{"formula": "Sc2GeTe4", "sg": "No. 10", "xc": "Meep, on r²SCAN+rVV10 with the gap of HSE06", "efficiency η of a metalens zone (λ = 633 nm) [%]": 9.7}